PBEsol run on Si in Fd-3m, ordered alloy formed by replacing 1 out of every 16 Si atoms with Mg, neutral Si15Mg cell of symmetry F-43m, in shear on (111) along [11-2], other stresses relaxed (remark: not checked against measurements; the structure may change to another form before the highest stress; the unstrained cell is only metastable, so the peak may mark the guest's rearrangement and not the crystal's failure; earlier instabilities weren't tested; the guest probably rearranges at a first, lower peak) finished: ideal shear strength (a later, higher peak of the true stress) = 3.69 GPa
PBEsol run on Ti2AlN in P6_3/mmc, MAX-phase structure, in shear on (0001) along [2-1-10], other stresses relaxed (remark: the same calculation in r2SCAN missed its lab check) finished: theoretical strength in shear τ_th (first local maximum of the Cauchy stress) = 13.6 GPa
RPBE run on ZnTe in F-43m, in shear on (111) along [11-2], other stresses relaxed (remark: the same calculation in r2SCAN missed its lab check; another distortion may set in much earlier) finished: theoretical strength in shear τ_th (first local maximum of the Cauchy stress) = 3.50 GPa
RPBE run on BN in P6_3mc, wurtzite structure, in shear on (0001) along [1-100], other stresses relaxed (remark: the same calculation in r2SCAN missed its lab check; in r2SCAN an instability sets in before the peak) finished: theoretical strength in shear τ_th (first local maximum of the Cauchy stress) = 67.5 GPa
PBEsol run on RuSi in Pm-3m, under a constant hydrostatic tension of 2 GPa, in shear on (110) along [001], other stresses relaxed, stress and strain counted from the hydrostatic state (remark: not checked against measurements; in r2SCAN an instability sets in before the peak) finished: theoretical strength in shear τ_th (first local maximum of the Cauchy stress) = 16.5 GPa, engineering shear strain γ at the ideal shear strength = 28 %
HSE06 on r²SCAN geometries run on CeO2 in Fm-3m, fluorite-type structure, in shear on (001) along [100], other stresses relaxed (remark: the same calculation in r2SCAN missed its lab check; in r2SCAN an instability sets in before the peak) finished: τ_ideal (est. at r2SCAN γ_peak) = 16.7 GPa
HSE06 on r²SCAN geometries run on SrF2 in Fm-3m, fluorite-type structure, in shear on (001) along [100], other stresses relaxed (remark: the same calculation in r2SCAN missed its lab check; in r2SCAN an instability sets in before the peak) finished: τ_ideal (est. at r2SCAN γ_peak) = 9.84 GPa
RPBE run on SiC in F-43m, in shear on (110) along [1-10], other stresses relaxed (remark: the same calculation in r2SCAN missed its lab check; another distortion may set in much earlier) finished: theoretical strength in shear τ_th (first local maximum of the Cauchy stress) = 37.4 GPa
r2SCAN run on MoP in P-6m2, WC-type structure, in shear on (0001) along [2-1-10], other stresses relaxed (remark: this method missed its lab check; in r2SCAN an instability sets in before the peak) finished: theoretical strength in shear τ_th (first local maximum of the Cauchy stress) = 27.7 GPa, ratio of ideal shear strength to shear modulus = 0.158
r2SCAN run on Mo5Si3 in I4/mcm, W5Si3-type structure, in shear on (110) along [1-11], other stresses relaxed (remark: this method missed its lab check) finished: theoretical strength in shear τ_th (first local maximum of the Cauchy stress) = 19.4 GPa, ratio of ideal shear strength to shear modulus = 0.143
PBEsol run on CaO in Fm-3m, in shear on (001) along [110], other stresses relaxed (remark: the same calculation in r2SCAN missed its lab check) finished: theoretical strength in shear τ_th (first local maximum of the Cauchy stress) = 13.2 GPa
RPBE run on MgF2 in P4_2/mnm, rutile-type structure, in shear on (001) along [010], other stresses relaxed (remark: the same calculation in r2SCAN missed its lab check) finished: theoretical strength in shear τ_th (first local maximum of the Cauchy stress) = 11.9 GPa
PBEsol run on IrO2 in P42/mnm, rutile-type structure, in shear on (010) along [001], other stresses relaxed (remark: the same calculation in r2SCAN missed its lab check; another distortion may set in much earlier) finished: theoretical strength in shear τ_th (first local maximum of the Cauchy stress) = 36.1 GPa
RPBE run on ZrN in Fm-3m, under a constant hydrostatic tension of 2 GPa, in shear on (110) along [1-10], other stresses relaxed, stress and strain counted from the hydrostatic state (remark: not checked against measurements; in r2SCAN an instability sets in before the peak) finished: theoretical strength in shear τ_th (first local maximum of the Cauchy stress) = 21.1 GPa, engineering shear strain γ at the ideal shear strength = 17.5 %
PBEsol run on InN in P6_3mc, wurtzite structure, in shear on (0001) along [2-1-10], other stresses relaxed (remark: the same calculation in r2SCAN missed its lab check) finished: theoretical strength in shear τ_th (first local maximum of the Cauchy stress) = 8.57 GPa
rev-vdW-DF2 run on HfS2 in P-3m1, 1T polytype, in shear on (0001) along [2-1-10], other stresses relaxed (remark: the same calculation in r2SCAN+rVV10 missed its lab check; the indices depend on the axes' setting, which may be turned 180° about c from the usual one) finished: theoretical strength in shear τ_th (first local maximum of the Cauchy stress) = 0.55 GPa
rev-vdW-DF2 run on WS2 in P6_3/mmc, 2H polytype, in shear on (0001) along [1-100], other stresses relaxed (remark: the same calculation in r2SCAN+rVV10 missed its lab check) finished: theoretical strength in shear τ_th (first local maximum of the Cauchy stress) = 0.59 GPa
RPBE run on GaSb in F-43m, in shear on (110) along [001], other stresses relaxed (remark: the same calculation in r2SCAN missed its lab check) finished: theoretical strength in shear τ_th (first local maximum of the Cauchy stress) = 6.94 GPa
RPBE run on Ni3Al in Pm-3m, L12 structure, in shear on (111) along [1-10], other stresses relaxed (remark: the same calculation in PBEsol missed its lab check) finished: theoretical strength in shear τ_th (first local maximum of the Cauchy stress) = 4.80 GPa
PBEsol run on Ru in Fm-3m, in shear on (110) along [1-10], other stresses relaxed (remark: the same calculation in r2SCAN missed its lab check; in r2SCAN an instability sets in before the peak) finished: theoretical strength in shear τ_th (first local maximum of the Cauchy stress) = 29.9 GPa
optB88-vdW run on C in P6_3/mmc, graphitic structure, in shear on (10-10) along [-12-10], other stresses relaxed (remark: the same calculation in r2SCAN+rVV10 missed its lab check; in r2SCAN+rVV10 an instability sets in before the peak) finished: theoretical strength in shear τ_th (first local maximum of the Cauchy stress) = 105.8 GPa